Formula, Symmetry, Theory, Result
CaLa4Co2, P-1, r²SCAN, Vzz at the Ca nucleus -1.47 ×10²¹ V/m²; calcium electric field gradient (EFG) asymmetry parameter 0.39; size of the Ca NMR quadrupolar coupling CQ 1.45 MHz; highest Ca NQR frequency 0.307 MHz; Vzz at the Co nucleus 10.8 ×10²¹ V/m²; cobalt electric field gradient (EFG) asymmetry parameter 0.19
Au₄Mg₂Sr₂Ba₃, P-3m1, r²SCAN+rVV10, Vzz at the Sr nucleus 2.51 ×10²¹ V/m²; strontium electric field gradient (EFG) asymmetry parameter 0.00; size of the Sr NMR quadrupolar coupling CQ 18.5 MHz; highest Sr NQR frequency 3.09 MHz; Vzz at the Mg nucleus 2.12 ×10²¹ V/m²; magnesium electric field gradient (EFG) asymmetry parameter 0.00
UAlNaO₅, C2/c, r²SCAN, Vzz at the Na nucleus 1.65 ×10²¹ V/m²; sodium electric field gradient (EFG) asymmetry parameter 0.53; size of the Na NMR quadrupolar coupling CQ 4.15 MHz; highest Na NQR frequency 2.17 MHz; Vzz at the Al nucleus -0.84 ×10²¹ V/m²; aluminum electric field gradient (EFG) asymmetry parameter 0.82
VNbF₆, P-1, r²SCAN+U, Vzz at the Nb nucleus 12.0 ×10²¹ V/m²; niobium electric field gradient (EFG) asymmetry parameter 0.59; size of the Nb NMR quadrupolar coupling CQ 92.6 MHz; highest Nb NQR frequency 15.0 MHz; Vzz at the V nucleus -1.22 ×10²¹ V/m²; vanadium electric field gradient (EFG) asymmetry parameter 0.48
Al₂Mg₃La, Immm, r²SCAN, Vzz at the La nucleus 12.3 ×10²¹ V/m²; lanthanum electric field gradient (EFG) asymmetry parameter 0.07; size of the La NMR quadrupolar coupling CQ 61.2 MHz; highest La NQR frequency 13.1 MHz
Cr₅CsSe₈, C2/m, r²SCAN, Vzz at the Cs nucleus 9.20 ×10²¹ V/m²; cesium electric field gradient (EFG) asymmetry parameter 0.56; size of the Cs NMR quadrupolar coupling CQ 0.763 MHz; highest Cs NQR frequency 0.158 MHz
NbCuF₆, R-3, r²SCAN, Vzz at the Cu nucleus 0.032 ×10²¹ V/m²; copper electric field gradient (EFG) asymmetry parameter 0.00; size of the Cu NMR quadrupolar coupling CQ 0.169 MHz; highest Cu NQR frequency 0.085 MHz; Vzz at the Nb nucleus 0.21 ×10²¹ V/m²; niobium electric field gradient (EFG) asymmetry parameter 0.00
Ru₂V₅, C2/m, r²SCAN, Vzz at the Ru nucleus 3.29 ×10²¹ V/m²; ruthenium electric field gradient (EFG) asymmetry parameter 0.45; size of the Ru NMR quadrupolar coupling CQ 36.5 MHz; highest Ru NQR frequency 10.6 MHz